At the r2SCAN with HSE06 band edges level, the Au interstitial in paratellurite (tellurium dioxide) (remark: a lower state may be missing; the carriers may be the host's own; such peaks were too low in GaN) shows an Eem (radiative e⁻ capture, initial charge 0) of 1.31 eV.
At the PBEsol on HSE06 geometries level, Na on Al's site in wurtzite AlN in P63mc (charge +1, spin 3/2, about C3v symmetry, nucleus: N with 4 Al at 1.87 to 1.90 Å, 2.85 Å from the atom with the most spin, mean of 6 alike) shows an isotropic hyperfine parameter A_iso of ¹⁴N of 0.66 MHz, an axial part b of the ¹⁴N hyperfine interaction (A∥ = a_iso + 2b) of 1.08 MHz, a ¹⁴N quadrupole coupling constant e²qQ/h of -0.11 MHz and a Voronoi spin population of the atom of 0.060 electrons.
According to r2SCAN+rVV10, the band of the C-H stretch of CH3 bonded to C (one mode per cell) at the reacting site after the step Hf(NEtMe)4 → Hf(NEtMe)3* + NEtMe* on Ge(100)-p(2×2) (clean, buckled dimers) (1.3 nm² cell) (remark: the product may have lower forms) has a d_avg of the bonds involved in the stretching mode of 1.094 Å and a bond-parallel Cartesian force constant k∥ between the two bonded atoms of 29.7 eV/Å².
According to r2SCAN+rVV10 on rev-vdW-DF2 geometries, an ordered monolayer of the amine C18H39N (R-NH2 → RNH2*, R = octadecyl) on bare WC(0001), ending in W (4.55 molecules per nm², 1 per cell) (remark: this kind of calculation missed its lab check; such changes were mostly too negative) has a Φ_coated − Φ_uncoated of -2.98 eV.
At the r2SCAN level, a defect pair of a C-for-O substitution and a N-for-O substitution in alpha-aluminum oxide (charge 0, C1 symmetry, atom: the defect's N, with 1 C and 3 Al as neighbours) shows a single-atom spring constant k_max along the stiffest direction with all other atoms clamped of 29.3 eV/Å², a middle eigenvalue of the on-site force-constant matrix with all other atoms held fixed of 23.5 eV/Å² and a lowest eigenvalue of the single-atom Hessian (all other atoms frozen) of 15.0 eV/Å².
According to r2SCAN, Ga diffusion along the Σ11 (113)[1-10] symmetric tilt grain boundary in fcc Rh (remark: this method missed its lab check) has an E(substitutional Ga) − E(most stable Ga state there) of 0.00 eV, an energy of the Ga_Rh–V_Rh pair relative to the most stable Ga state there of 1.40 eV and an E(Ga interstitial or interstitialcy) − E(most stable Ga state there) of 2.66 eV.
At the PBEsol on r2SCAN geometries level, the recoil ejection of O from the surface of initially bare cubic TaN(100), then modified (added O: 10.4 per nm²) (kick along the outward normal to the O atom, which has 2 O-Ta bonds to the surface and is outermost, 0.77 nm² cell at 0 K) (remark: not checked against measurements) shows a neutral O removal energy at frozen geometry of 9.17 eV.
At the HSE06 level, substitutional N on an O site with added H near the amorphous Al2O3/amorphous InGaZn4O7 interface (2.2 Å into the amorphous InGaZn4O7 from interface 1) (remark: one site in one model; a metastable level; the glass itself may hold the carrier; the passivant doesn't stay bonded at the defect; includes a wider rearrangement of the stack; its depth differs with its charge; this method missed its lab check) shows an Et − Ev (+3/+2), a-InGaZn4O7 of 1.50 eV.
According to HSE06, HfO2, tetragonal, S.G. P42/nmc, cation sites 9.38% Sc and 9.38% V (stress-free, one quasi-random Hf26Sc3V3O64 cell) (remark: not checked against measurements; the tetragonal cell is distorted, and is tetragonal only on average) has a calculated band gap (counting any defect levels) of 3.79 eV.
At the binary-encounter-Bethe (BEB) theory on Hartree-Fock orbitals with an ωB97M-V threshold level, gaseous WF6(thf) (name: hexafluoro(tetrahydrofuran)tungsten) (remark: not checked against measurements) shows a maximum of the total ionization cross section σ_ion(E) for electron collisions of 18.8 Å² and an electron energy E_max at peak ionization cross section of 106 eV.
At the harmonic transition-state theory on RPBE//rev-vdW-DF2 level, the reaction Ru(CH2CHCHCH2)(PhEt)* → Ru(CH2CHCHCH)(PhEt)* + H* on Ru(0001) precovered with 10.1 H per nm² (1.59 nm² cell, PhEt: ethylbenzene) (remark: the search may have missed a lower arrangement of the layer; may be too fast, as any rise to the separated fragments isn't counted) shows a log10 γ (reaction probability per gas-phase collision with the surface, no blocking by the layer, 300 °C) of -12.7.
At the RPBE//r2SCAN+rVV10 level, the reaction Y* + 3 F* + HNMe2(g) → Y vacancy + YF2(NMe2)(g) + HF(g) at a top Y atom (originally bonded to 3 O and 3 F) on Y2O3(111) (bixbyite, Ia-3, fluorinated surface, 3.1 F/nm²) (1.94 nm² cell) (remark: r2SCAN+rVV10 missed its lab check on which materials etch) shows an overall reaction energy, normalized per atom removed of 7.49 eV.
At the r2SCAN+rVV10 level, a freestanding HfO2 membrane with (010) faces and 6 cation layers, derived from the polar oIII polymorph (Pca2_1) (polar axis c, 2×1 cell, bare, doped with 2 Al for Hf and 1 O vacancy per 53 Å² cell, dopants in the middle layers) (remark: not checked against measurements; the doped film is only metastable) shows a mean change on doping in the bond vectors of cation layer 1, counted from the face with the higher vacuum level before doping of 0.03 Å, a mean change on doping in the bond vectors of cation layer 2, counted from the face with the higher vacuum level before doping of 0.12 Å, a mean change on doping in the bond vectors of cation layer 3, counted from the face with the higher vacuum level before doping of 0.25 Å, a mean change on doping in the bond vectors of cation layer 4, counted from the face with the higher vacuum level before doping of 0.53 Å, a mean change on doping in the bond vectors of cation layer 5, counted from the face with the higher vacuum level before doping of 0.32 Å and a mean change on doping in the bond vectors of cation layer 6, counted from the face with the higher vacuum level before doping of 0.11 Å.
According to r2SCAN+rVV10//rev-vdW-DF2, Pt(CH3)2(CO)2 adsorbed on Si-terminated PtSi(011) (axes b < a < c) with 17.7 Pt per nm² adsorbed beforehand (1.58 nm² cell) (remark: the same calculation in rev-vdW-DF2 missed its lab check on clean surfaces; an adsorbed state may be short-lived; it may split as it lands) has an adsorption energy E_ads (negative = bound) of -2.76 eV.
At the harmonic transition-state theory on rev-vdW-DF2 level, the reaction Al(CH3)(Cp)* → Al(CH3)* + (Cp)* on Al-terminated NiAl(100) (remark: this method missed its lab check on barriers; an adsorbate's ring lies on the surface, and has nearly left its metal; no saddle, as the path falls straight to the products) shows a log10 of the forward rate coefficient in s⁻¹ at 200 °C of 12.1, a log10 of the forward rate coefficient in s⁻¹ at 300 °C of 12.3 and a log10 of the forward rate coefficient in s⁻¹ at 400 °C of 12.4.
At the HISS level, a •N≡Ga3 dangling bond with an added F, near the interface of SiO2 on polar-face GaN (1.1 Å into the GaN from interface 2, the N face, (000-1), of GaN against SiO2) (remark: one site in one model; a metastable level in HSE06; a lower structure may be missing; a nearby site is lower; a lower state of another sort isn't counted; the carrier is trapped on other atoms nearby; the same calculation in HSE06 missed its lab check) shows a trap energy ET − EV for the +1/0 transition, with respect to the GaN valence band of 0.66 eV.
At the r2SCAN on HSE06 geometries level, a substitutional Re dopant in diamond (carbon) (charge +1, spin 1, about Td symmetry, nucleus: C with 3 C at 1.51 Å and 1 Re at 1.85 Å, 1.85 Å from the atom with the most spin, mean of 4 alike) (remark: in a test radical the isotropic part was over 25% off the all-electron value) shows a carbon-13 contact hyperfine coupling of -14.0 MHz and a dipolar part of the ¹³C hyperfine interaction, (A∥ − A_iso)/2 of -0.12 MHz.
According to r2SCAN, 4H-SiC (P63mc) with a substitutional O concentration of 3.0×10²¹/cm³ (6.25% of C lattice sites) (periodic array of neutral dopants, site beside 4 Si (hexagonal), at the undoped r2SCAN lattice, lowest competing form, moved to the site beside 4 Si (quasi-cubic), site symmetry m) (remark: not checked against measurements) has an energy relative to the preferred form with site symmetry m of 0.21 eV, an average distance from O to its nearest neighbors of 2.143 Å, a distance from O to its closest neighboring atom of 1.717 Å, a longest bond length around O of 2.605 Å and an O off-centering distance of 0.21 Å.
According to PBE0-D4//rev-vdW-DF2, solid Bi2(Et)4Te (molecular crystal, space group P43212, 4 formula units per primitive cell) (remark: the same calculation in rev-vdW-DF2 missed its lab check on differences between like compounds; melting and decomposition are ignored; this method overstates metal-organics' vapor pressures, on average over tenfold; a very soft mode may overstate the entropy and pressure) has a log₁₀[p_vap(25 °C)/Pa] of -4.9, a log₁₀[p_vap(100 °C)/Pa] of -0.2, a log₁₀[p_vap(150 °C)/Pa] of 1.9, a log₁₀[p_vap(200 °C)/Pa] of 3.6 and a sublimation temperature T_sub at a vapour pressure of 1 mmHg of 428 K.
At the PBEsol on r2SCAN geometries level, an extra Ge atom in hydrogenated amorphous silicon carbide (SiC:H) with 42% H (charge 0, mean over cells' lowest sites) (remark: not checked against measurements; the glass is a bond-switching model) shows a formation energy in the Ge-rich limit (bulk Ge reference) of 0.92 eV and a dissolution energy with respect to a free Ge atom of -3.23 eV.
At the ωB97X-D3(BJ) level, the reaction of gaseous SiH2Br2 with SiH4 to give two molecules of SiH3Br shows a singlet TS entropy relative to isolated reactants (T = 298 K, p = 1 bar) of -131.7 J/(mol K) and a ΔZPE‡ (singlet, relative to separated reactants) of 6.7 kJ/mol.
At the LAK on r2SCAN geometries level, a Zn atom (bonded to 4 O at 1.96 to 2.01 Å) in amorphous In-Ga-Zn-O (In:Ga:Zn = 2:1:3) (defect-free, quenched sample 7) (remark: such values missed their lab check; a learned potential made the glass) shows a C_Q(⁶⁷Zn) of 24.5 MHz.
At the LDA + Landauer transport level, Mn at the Σ5(001) twist GB in fcc Ir (substituting for Ir, 1.35 solute atoms per nm²) (remark: the same calculation in r2SCAN missed its lab check on pure metals' clean boundaries; what a magnetic solute adds depends strongly on the functional; may not be converged) shows a spin-up RA product of 1.27 fΩ m² and a spin-down resistance-area product of 1.32 fΩ m².
At the HSE06-D3//r2SCAN+rVV10 level, hexafluoroacetylacetone (enol) adsorbed on a free monolayer of WS2 (coverage 0.72 per nm², intact) (remark: not checked against measurements) shows an adsorption energy (negative if bound) of -0.67 eV.